ωB97X-D3(BJ) gives the transition state of the gas-phase ligand exchange Rh(C2H4)2(acac) + GeH4 → RhH(C2H4)2 + GeH3OC(CH3)(CHC(CH3)(O)) (singlet path, step 2 of 2; acac: acetylacetonate) a r_Ge–O (bond formed during the reaction) of 1.94 angstrom and a MBO(Ge–O) for the bond formed during the reaction of 0.54. ωB97X-D3(BJ) gives the protolytic elimination of HCl from GeCl4 + CH3CH(CH3)OH to form GeCl3OCH(CH3)2 in the gas phase an interatomic distance R(Ge-O) of the newly created bond in the first product of 1.73 angstrom, a Mayer's bond order for the new germanium-oxygen bond in the first-listed product of 1.12, a Hirshfeld stockholder charge on the first product's germanium atom of 0.48 e, a distance between the newly bonded H and Cl atoms in the second product of 1.28 angstrom and a Mayer bond order between the newly bonded H and Cl atoms in the second product of 0.99. B3LYP-D4/C-PCM predicts that the second transition state in the aqueous cleavage of the Ge-O bond of Ge(GeH3)(OH)2-OGeH3 (a cluster model of germanium's native oxide) by HF (3 further explicit waters, etchant at 1 mol/L, associative path; at this point: 2 H transfers) has a r(Ge–O_leaving) of 1.818 angstrom and an unsigned wavenumber of the imaginary mode of 626 cm-1.